DFT results

Calculations on an Ni atom dissolved interstitially in amorphous LaAlO3 (charge state 0, averaged over cells) with DFT (r2SCAN) (remark: a learned potential made the glass) yield a Bader charge of Ni (at the start of migration) of 0.05 e, a net spin moment (at the start of migration) of 0.0 μB, a distance from Ni to its nearest atom (at the start of migration) of 1.81 Å and a strain energy of the glass (at the start of migration) of 0.58 eV.